Calculated properties

1. SiMe3Cl adsorbed on Ge(100)-(2×1), with one H on each dimer atom, adsorbed as the whole molecule, 0.78 per square nanometre: rev-vdW-DF2//r2SCAN+rVV10 (remark: not checked against measurements) adsorption energy (negative if bound) -0.30 eV
2. gas-phase dissociative ionization e⁻ + iPrNH2 → iPr + NH2⁺ + 2 e⁻, parent molecule: isopropylamine: PBE0-D3(BJ)//ωB97X-D3(BJ) thermochemical threshold energy at 0 K 14.54 eV
3. low-density non-crystalline InGaZnO4 (mass density 4.75 g/cm³), O atom (bonded to 3 In and 1 Ga; 3.37 Å from the defect) at an O vacancy holding one H (charge -1; as H on metal; the missing O was bonded to 2 In and 1 Zn; nearest metals In at 1.4 Å, In at 2.4 Å, Zn at 2.6 Å, Ga at 3.1 Å and In at 3.7 Å): DFT-r2SCAN (remark: not checked against measurements; a learned potential made the glass; metals trap two of the electrons, and in HSE06 such forms are almost never as stable as charge +1; without the cell's charged background, about 0.2 eV higher per unit of positive charge; with the core hole its sign may differ) initial-state O 1s binding-energy shift (relative to its element's mean in the defect-free film) -0.41 eV, initial-state O 1s binding-energy shift (relative to the same atom without the defect) -0.08 eV
4. cobalt at the (20-21)[1-210] symmetric tilt grain boundary in hcp ruthenium, solute coverage of one atom per 0.72 nm²: RPBE (remark: the same calculation in r2SCAN missed its lab check) segregation energy from a substitutional site in bulk Ru (negative if bound) (most stable site) -0.29 eV